Simulation summary

Within r²SCAN, C_{N}-S_{N} in BN (No. 216) (charge 0, Cs symmetry, atom: the defect's C, with 4 B as neighbours) is found to have a largest wavenumber from the one-atom partial Hessian (rest of the lattice frozen) of 1035 cm^-1, a single-atom vibrational frequency along the axis of intermediate stiffness with all other atoms frozen of 1003 cm^-1 and a ν̃_E (softest axis, all other atoms fixed) of 996 cm^-1.

Within harmonic transition-state theory on optB88-vdW//rev-vdW-DF2, surface AlH(CH3)2 splitting into AlH(CH3) and CH3, all adsorbed, on Al/Ir-terminated IrAl(110) precovered with 2.9 CH2CHCH2 per nm² (lateral cell area: 1.02 nm²) (remark: the same calculation in rev-vdW-DF2 missed its lab check on clean surfaces' barriers; a bond is so stretched that an adsorbate may be little more than its pieces; the barrier may be far too high, as the path may not begin at the reactant's lowest pose) is found to have a log10 of the reverse rate constant in s⁻¹ at 300 °C, per site at unit coverages of 1.1.

Within transition-state theory with Eckart tunneling on r2SCAN-D4//ωB97X-D3(BJ), the gas-phase ligand exchange NbH2F3 + SiH4 → NbH3F2 + SiH3F (remark: not checked against measurements) is found to have a log10 of the bimolecular rate constant in cm³/(molecule·s) at 100 °C (high-pressure limit) of -19.7, a log10 of the bimolecular rate constant in cm³/(molecule·s) at 200 °C (high-pressure limit) of -18.3, a log10 of the bimolecular rate constant in cm³/(molecule·s) at 300 °C (high-pressure limit) of -17.4 and a log10 of the bimolecular rate constant in cm³/(molecule·s) at 400 °C (high-pressure limit) of -16.7.

Within LAK ΔSCF on r2SCAN geometries, an O atom (of a hydroxyl; neighbours Ga at 1.94 Å (which has 5 O), Ga at 2.03 Å (6 O), Zn at 2.10 Å (4 O); H at 0.973 Å; 0.97 Å from the defect) at interstitial H (charge +1; as a hydroxyl; nearest metals Ga at 2.5 Å, Zn at 2.6 Å, Zn at 2.7 Å, Ga at 2.8 Å and Zn at 3.0 Å) in a-Ga-Zn-O (cation ratio Ga:Zn = 1:2) (remark: a learned potential made the glass; includes a lasting rearrangement of the glass; without the cell's charged background, about 0.2 eV higher per unit of positive charge) is found to have an O 1s BE shift vs. mean O BE of the defect-free film of 1.82 eV.

A Ba_{In} center in ZnInGaO4 (No. 160) (ordered host, defect charge -1, carrier scattering of phonons omitted, direction-averaged) was studied in PBEsol (partly with r2SCAN force constants) + T-matrix and Boltzmann transport (remark: the same calculation in r2SCAN missed its lab check on dopants that give free carriers; the defect's scattering is probably a little low; the real, disordered material conducts heat much less well), where its defect density threshold for 10% suppression of κph at room temperature equals 3e+19 per cm³ and its defect density threshold for 50% suppression of κph at room temperature equals 8e+20 per cm³.

Within detailed balance with unit sticking on r2SCAN+rVV10//rev-vdW-DF2, AlH(CH3)Cl adsorbed on Al-terminated Ni2Al3(10-11) (remark: the same calculation in rev-vdW-DF2 missed its lab check on binding energies) is found to have a log10 of the desorption rate constant in s⁻¹ at 200 °C of -7.7, a log10 of the desorption rate constant in s⁻¹ at 300 °C of -3.4 and a log10 of the desorption rate constant in s⁻¹ at 400 °C of -0.3.

Within r2SCAN+rVV10 + harmonic transition-state theory on rescaled rev-vdW-DF2 geometries and vibrations, P diffusing outward at the Cu(100) surface (1.7 P atoms/nm², from the most stable site 2.15–4.3 Å below the surface to the most stable surface site) (remark: not checked against measurements; the saddle leads to a state with a displaced host atom) is found to have a log₁₀(k/s⁻¹) at 200 °C of 10.4, a log₁₀(k/s⁻¹) at 300 °C of 10.8 and a log₁₀(k/s⁻¹) at 400 °C of 11.1.

Within PBEsol, the 8-formula-unit BaTiO3 perovskite supercell with 2 Na substituted for Ba and 2 Nb for Ti (single SQS, zero stress, Cm, pseudocubic a ≤ b ≤ c, monodomain, 0 K, clamped) (remark: the same calculation in r2SCAN+rVV10 missed its lab check; the cell is polar, so this may be a frozen ferroelectric's response) is found to have a minimum eigenvalue of the total (electronic + ionic) dielectric tensor of 39.8, an intermediate principal static dielectric constant of 103 and a max. principal static k-value of 160.

The band of the antisymmetric C-H stretch of CH3 bonded to N (the 3rd highest in wavenumber of 3 such; 2 modes per cell) at the reacting site after the step SiMe2(NMe2)2 → SiMe2(NMe2)* + NMe2* on pristine m-HfO2(-111) surface (A_cell = 1.3 nm²) was studied in r2SCAN+rVV10 (remark: such values missed their lab check in r2SCAN+rVV10; the product may have lower forms), where its harmonic freq. (intensity-weighted avg.) equals 2922 cm^-1, its Morse estimate of the anharmonic vibrational wave number equals 2783 cm^-1 and its harmonic frequency with H replaced by D equals 2162 cm^-1.

The recoil ejection of H from the surface of β-Si3N4(0001) with 6.0 Si-H per nm² alongside 6.0 NH per nm² (H atom 0.37 Å below the topmost atom, with 1 H-N bond to the surface, 5.23 eV recoil along the outward surface normal, 1.50 nm² cell, 0 K, single trajectory) was studied in r2SCAN molecular dynamics, where its instantaneous restoring force experienced by H at time 1.84 fs equals 5.32 eV/Å, its instantaneous restoring force experienced by H at time 4.6 fs equals 2.78 eV/Å, its instantaneous restoring force experienced by H at time 10.62 fs equals 0.14 eV/Å, its instantaneous restoring force experienced by H at time 18.39 fs equals 0.01 eV/Å, its instantaneous restoring force experienced by H at time 26.32 fs equals 0.03 eV/Å and its instantaneous restoring force experienced by H at time 34.43 fs equals 0.02 eV/Å.

A C_{Cd} center in ordered Mg0.75Cd0.25Te (No. 215) (ordered alloy, under the most favorable growth conditions for the defect, Δμ_C = 0 eV and Δμ_Cd = -0.94 eV relative to the elemental phases) was studied in r2SCAN+rVV10 with HSE06 band edges (remark: not checked against measurements), where its energy of formation for net charge +2 with the electron chemical potential at the VBM equals 3.81 eV, its energy of formation for net charge +1 with the electron chemical potential at the VBM equals 4.24 eV, its energy of formation for net charge 0 with the electron chemical potential at the VBM equals 5.17 eV, its energy of formation for net charge -1 with the electron chemical potential at the VBM equals 7.40 eV, its energy of formation for net charge -2 with the electron chemical potential at the VBM equals 9.84 eV and its formation energy ΔEf with the Fermi level at the center of the bandgap equals 5.17 eV.

A Ru_{i} center in TaN (No. 189) was studied in RPBE on r2SCAN geometries (remark: not checked against measurements; may not be converged with the cell's size), where its solution energy of Ru relative to bulk Ru equals 7.35 eV.

Within r2SCAN+rVV10, the reaction O-SnBr3* + H2O → O-SnBr2(OH)* + HBr (co-reactant's ligand exchange; following O-H* + SnBr4 → O-SnBr3* + HBr; the grafted Sn is bonded to one O and two OH of the surface) on hydroxylated β-Ga2O3(010) surface (5.8 terminal OH nm⁻², 5.8 bridging OH nm⁻²) (lateral cell area of 1.37 nm²) is found to have a d(Sn-O) of the new bond, product of 1.97 Å.

the reaction Ir(hfac)(CO)2(g) + 9/2 CH3CH2OH(g) → Ir(s) + 9/2 CH3CHO(g) + 3/2 C2H2(g) + 4 CO(g) + 1/2 H2(g) + 6 HF(g) (hfac: hexafluoroacetylacetonate) was studied in optB88-vdW//rev-vdW-DF2 (remark: this method missed its lab check, putting depositions too far uphill), where its ΔE_rxn (electronic) equals 7.34 eV, its ΔG_rxn (200 °C, each gas at 1 bar) equals -1.94 eV, its ΔG_rxn (300 °C, each gas at 1 bar) equals -3.63 eV and its ΔG_rxn (400 °C, each gas at 1 bar) equals -5.33 eV.

Within r2SCAN with HSE06 band edges, Au on Al's site in Al8SbAs7 (F-43m) (an ordered alloy, on the 16e site with 3 As + 1 Sb neighbours at a mean 2.49 Å) (remark: spin-orbit coupling matters here, and is left out; less sure for a partly filled d or f shell) is found to have a (-/0) charge transition level above the VBM of 0.69 eV and a (-/0) charge transition level below the CBM of 0.96 eV.

Within DD-PBE0 on HSE06 geometries, Sr_{Hf}-Ta_{Hf} in ordered Hf0.5Zr0.5O2 (No. 7) (polar orthorhombic phase, Hf and Zr in alternate (001) planes, charge -2, spin 1/2, about C1 symmetry, nucleus: O with 1 Ta at 2.04 Å, 1 Zr at 2.13 Å and 1 Hf at 2.14 Å, 2.04 Å from the atom with the most spin) is found to have a ¹⁷O isotropic hyperfine coupling constant of 3.77 MHz, an A_dip(¹⁷O) (A∥ = A_iso + 2A_dip) of -3.69 MHz, a ¹⁷O quadrupolar coupling constant CQ of 2.48 MHz and a site spin magnetisation (Voronoi-cell integration) of 0.042 electrons.

the reactant complex of the gas-phase ligand exchange InHF2 + AlH3 → InH2F + AlH2F (singlet) was studied in PW6B95-D3(BJ)//ωB97X-D3(BJ) (remark: not checked against measurements), where its enthalpy minus the summed enthalpies of the isolated reactants, all at 298 K equals -72.3 kJ/mol.

antipolar orthorhombic (Pbca) HfO2 with Y on 6.25% of the cation sites and compensating vacancies on 1.56% of the O sites (clamped to the polar phase's (111) plane at -3% biaxial strain, in its own lowest orientation, one quasi-random Hf30Y2O63 cell) was studied in LDA (remark: not checked against measurements), where its total energy relative to the ferroelectric orthorhombic (Pca2_1) film equals -11.7 meV per formula unit.

Within r²SCAN, a Zn atom (bonded to 4 O; 3.22 Å from the defect) at an O vacancy (charge 0; the missing O was bonded to 1 Ga and 3 Zn; nearest metals Zn at 1.5 Å, Zn at 1.6 Å, Zn at 1.6 Å, Ga at 2.6 Å and Zn at 3.2 Å) in amorphous Ga-Zn oxide (Ga:Zn = 1:5) (remark: such values missed their lab check; a learned potential made the glass) is found to have a ⁶⁷Zn NMR quadrupolar coupling parameter C_Q of 38.6 MHz and a quadrupolar asymmetry parameter ηQ of 0.71.

Within rev-vdW-DF2//r2SCAN+rVV10, the etch step *Zn + *OH + HF(g) + H2O(g) → *Zn-F + H2O(g) + H2O(g) (HF turning OH into H2O, with H2O as the proton's relay) on hydroxylated wurtzite ZnO(10-10), with 3.0 terminal OH, 3.0 bridging OH and 3.0 H2O per nm² (1.34 nm² slab model) (remark: not checked against measurements) is found to have a combined adsorption energy E_ads of both molecules in the pre-reaction complex (negative if favourable) of -1.30 eV, a reaction energy from separated reactants to separated products of -0.29 eV, a reaction energy ΔEr (free reactants to adsorbed products, desorption excluded) of -1.20 eV and a ΔE_des for removal of both gas-phase products of 0.92 eV.

An Al atom (bonded to 4 N at 1.89 to 1.92 Å; 3.7 Å from the defect's centre; 4.1 Å into the Al0.25Ga0.75N from the interface at the N face (000-1) of Al0.25Ga0.75N) at interstitial H (charge +1; 5.4 Å into the Al0.25Ga0.75N from the interface at the N face (000-1) of Al0.25Ga0.75N) in a stack of Al2O3 on Al0.25Ga0.75N(0001) was studied in PBEsol ΔSCF on HSE06 geometries (remark: atoms' shifts narrowly missed their lab check; one small model of the interface; the glass has partly ordered; the frozen core made Al's shifts 12% off in test molecules), where its Al 2p core-level shift relative to the mean binding energy inside defect-free Al0.25Ga0.75N equals 0.42 eV, its initial-state Al 2p CLS vs. the mean line of the defect-free Al0.25Ga0.75N interior equals 0.39 eV and its contribution of final-state effects to the aluminum 2p XPS peak shift from the mean position inside the Al0.25Ga0.75N without the defect equals 0.03 eV.

Within r2SCAN+rVV10, Pca2₁ ZrO2 with Ca on 3.12% and Nb on 6.25% of the cation sites (0 GPa, one Zr29Nb2CaO64 quasirandom supercell, lowest of the unconstrained ferroelectric switching paths found, 32 formula units) is found to have a transition-state volume per cation of 34.00 Å3 and a calculated VBM–CBM gap (at the transition state) of 3.69 eV.

Si2H6 on Si-terminated tetragonal MoSi2(112) with 1.8 C6H6 nm⁻² preadsorbed (lateral cell area: 1.65 nm²) was studied in RPBE//rev-vdW-DF2 (remark: the same calculation in rev-vdW-DF2 missed its lab check on clean surfaces; the clean surface's cell may differ in width), where its ΔΔE_ads vs. clean surface (positive = weaker binding) equals 0.07 eV.

the reaction Ru(acac)2(CO)* → Ru(acac)(CO)* + acac* on Al/Ru-terminated RuAl(110) (acac: acetylacetonate) was studied in r2SCAN+rVV10//rev-vdW-DF2 (remark: this method puts whole depositions too far uphill; the slab's lower magnetic state isn't used), where its reaction energy for separately adsorbed reactants and products equals -0.53 eV.

a single Ta adatom at an A step (with a square microfacet) of Al(111) was studied in r2SCAN+rVV10 (remark: this method missed its lab check on barriers; the adatom is metastable, as it's lower once it enters or rearranges the surface; it may sink or react before it hops), where its hopping activation energy on the upper side of the step, on the terrace equals 0.110 eV, its step-edge diffusion barrier (hopping along the step's foot) equals 0.522 eV, its barrier for adatom descent by rolling over the step edge, from the upper-edge site equals 1.453 eV, its ΔEES for the hopping mechanism, ETS(descent) − ETS(terrace) equals 1.186 eV, its energy barrier for an adatom at the upper step edge to descend by exchange with a step-edge atom equals 0.022 eV and its ESB for descent by exchange (descent transition state relative to terrace transition state) equals -0.246 eV.

Within r2SCAN+rVV10, a neutral N atom on Si's site in H-covered 3C-SiC(001)-2×1 (1.52 nm² cell) (remark: this method missed its lab check; includes a rearrangement of the surface; the dopant has lost some of that site's bonds) is found to have a ΔE(9→top), negative when favorable of -3.13 eV, an E(layer 3, between dimer rows) − E(layer 9) of 0.18 eV and a segregation energy from the ninth to the third atomic layer (under a dimer row), negative if favourable of -0.79 eV.

Within r2SCAN with HSE06 band edges, Rh on Y's site in rhombohedral YOF (R-3m) (remark: less sure for a partly filled d or f shell; the carriers may be the host's own; a charge may not be stable; the host's gap may be too narrow) is found to have a (2+/3+) charge transition level above the VBM of 0.36 eV, a (2+/3+) charge transition level below the CBM of 6.28 eV, a (3-/2-) charge transition level above the VBM of 5.73 eV and a (3-/2-) charge transition level below the CBM of 0.91 eV.

Be_{Ga}-Mg_{Ga} in hexagonal GaN (spin state with total moment 0 μB for defect charge 0 and 1 μB for defect charge -1) was studied in DD-r2SCAN (remark: one charge is never the lowest (negative U); the spin is unsure; from an extrapolated curve; such values missed their lab check), where its E_rel (q = 0, from the q = -1 geometry) equals 0.67 eV.

Within r²SCAN, a Ga atom (bonded to 5 O; 2.80 Å from the defect) at an O vacancy holding two H (charge +2; as one H on metal and a hydroxyl; the missing O was bonded to 2 Ga and 1 Zn; nearest metals Ga at 1.8 Å, Ga at 2.1 Å, Zn at 2.5 Å, Ga at 2.9 Å and Ga at 3.1 Å) in amorphous Ga-Zn oxide (Ga:Zn = 5:1) (remark: such values missed their lab check; a learned potential made the glass) is found to have a nuclear quadrupole coupling constant C_Q of ⁷¹Ga of 22.4 MHz and a quadrupolar asymmetry parameter ηQ of 0.85.

Within r²SCAN, a Zn atom (neighbours O at 1.91, 1.97, 2.00 and 2.07 Å; nearest metal Zn at 2.92 Å; 2.37 Å from the defect) at interstitial H (charge +1; as a hydroxyl; nearest metals Zn at 2.4 Å, Zn at 2.4 Å, In at 2.5 Å, In at 2.6 Å and Ga at 2.7 Å) in amorphous In-Ga-Zn oxide (In:Ga:Zn = 2:1:2) (remark: such values missed their lab check; a learned potential made the glass) is found to have a ⁶⁷Zn NMR quadrupolar coupling parameter C_Q of 23.8 MHz and a quadrupolar asymmetry parameter ηQ of 0.41.

Within r2SCAN+rVV10, the band of the Si-O stretch of OH bonded to Si (mixed with the Si-O stretch of O bonded to Hf and Si; the higher in wavenumber of 2 such; one mode per cell) at the reacting site after the step O-H* + O-HfI3* → (O)2HfI2* + HI (earlier: HfI4 binds at O-H and loses I as HI) on amorphous SiO2 surface with 4.1 OH groups per nm² (A_cell = 1.5 nm²) (remark: one small patch, and a learned potential made the glass; the product may have lower forms) is found to have an average length of the stretching bonds of 1.605 Å, a Cartesian force constant of the bonded pair projected onto the bond axis of 29.7 eV/Å² and a participation of the named motion in the band of 45 %.

Within PBE0-D3(BJ)/SMD//B3LYP-D4 with no outer waters, the aqueous conversion of [Mo(C6H4O2)(H2O)4]⁺ (octahedral, quartet, ligand bound by 2 phenolic O) to [Mo(C6H5O2)(OH)(H2O)4]⁺ (octahedral, quartet, ligand bound by 1 phenolic O, protonated at phenolic O) (balanced by liquid water; ligand, in any protonation state: catecholate) (remark: not checked against measurements; a structure keeps a stray imaginary mode) is found to have a standard Gibbs energy difference (products − reactants) at 25 °C of 24.6 kJ/mol.